We ran r2SCAN+rVV10 on the reaction NH3(g) + H* → NH2* + H2(g) (exchange with a surface group; the molecule's H atom bonds to the surface group's H atom, and the rest of the molecule stays on the surface) at a surface Al atom on AlN (0001) face covered with adsorbed hydrogen (three-quarters of the surface atoms H-terminated, A = 1.00 nm² per cell) and found that its zero-point vibrational energy (ZPVE) correction to the barrier height, measured from the adsorbed state is -0.13 eV, its ZPE correction to the transition state energy, referenced to the separated reactants is 0.01 eV, its zero-point vibrational contribution to ΔE_ads in the pre-reaction state is 0.14 eV and its zero-point vibrational contribution to the energy of reaction, from isolated reactants to isolated products is -0.10 eV.
We ran r2SCAN+rVV10 on the reaction O-H* + Hf(NMe2)4 → O-Hf(NMe2)3* + HNMe2 (first ligand exchange) on 4H-SiC(0001), with one OH on each top Si atom (surface cell area 0.98 nm²) (remark: on the hexagonally stacked one of this polytype's two terraces) and found that its zero-point vibrational energy (ZPVE) correction to the barrier height, measured from the adsorbed state is -0.07 eV, its ZPE correction to the transition state energy, referenced to the separated reactants is -0.06 eV and its zero-point vibrational contribution to ΔE_ads in the pre-reaction state is 0.01 eV.
We ran r2SCAN+rVV10 on the etch step (*O)3Zr(OH) + HF(g) + H2O(g) → (*O)3ZrF + H2O(g) + H2O(g) (HF replacing OH, with H2O as the proton's relay; Zr in place of the reacting Si atom) on α-cristobalite SiO2(101) with 4.9 single silanols per nm² (1.63 nm² cell) (remark: the saddle covers only a later part of the step; the saddle may be that of another motion) and found that its zero-point correction to the activation barrier (from the start of the path) is -0.04 eV and its zero-point energy correction to the TS energy with respect to the isolated reactants is 0.21 eV.
We ran r2SCAN+rVV10 on the etch step (*Ge)GeCl3 + *Ge-Cl → *Ge-*Ge + GeCl4(g), where the two that stay were already bonded before the step (GeCl4 leaving, with a neighbour's Cl; once the site has reacted with 2 HCl) on (2×1)-reconstructed Ge(100) carrying one Cl on every dimer atom (surface unit cell of 1.28 nm²) (remark: includes the strain of a crowded layer) and found that its change in zero-point energy from initial state to transition state is -0.03 eV and its ZPE correction to the reaction energy toward the non-interacting products is -0.04 eV.
We ran r2SCAN+rVV10 on the reaction O-H* + TaCl5 → O-TaCl4* + HCl (first ligand exchange) on monoclinic HfO2(-111) with hydroxyl coverages of 2.3 OH/nm² (terminal) and 2.3 OH/nm² (bridging) (surface cell area 1.31 nm²) (remark: other bonds change too; the saddle may be that of another motion) and found that its zero-point vibrational energy (ZPVE) correction to the barrier height, measured from the adsorbed state is -0.11 eV and its ZPE correction to the transition state energy, referenced to the separated reactants is -0.08 eV.
When the reaction SiHCl3(g) → SiHCl2* + Cl* (dissociative adsorption) at the two atoms of one dimer (bare Si and bare Si) on otherwise H-covered Si(001)-2×1, with one P atom just under the site (2.36 nm² cell) is calculated with r2SCAN+rVV10, the zero-point vibrational energy (ZPVE) correction to the barrier height, measured from the adsorbed state is -0.01 eV, the ZPE correction to the transition state energy, referenced to the separated reactants is 0.00 eV, the zero-point vibrational contribution to ΔE_ads in the pre-reaction state is 0.01 eV and the zero-point energy correction to the reaction energy from the separated reactants to the product is 0.02 eV.
We ran r2SCAN+rVV10 on the reaction AlCl3(g) → AlCl2* + Cl* (dissociative adsorption) at the two atoms of one dimer (bare Si and bare Si) on otherwise chlorine-covered, 2×1-reconstructed (001) surface of silicon (2.36 nm² surface cell) and found that its ΔZPE (adsorbed reactants → transition state) is -0.01 eV, its ZPE correction to the TS energy (relative to separated reactants) is 0.03 eV, its ΔZPE_ads (pre-reaction state) is 0.04 eV and its zero-point correction to the reaction energy (from the separated reactants to the product) is 0.04 eV.
When the etch step *AlI2 + *I → AlI3(g) (the Al is an adatom, and takes I from the terrace) on Al(111) with 0.9×10¹⁴ cm⁻² I adsorbed on the terrace (surface unit cell of 1.10 nm²) is calculated with r2SCAN+rVV10, the change in zero-point energy from initial state to transition state is 0.00 eV and the ZPE correction to the reaction energy toward the non-interacting products is 0.00 eV.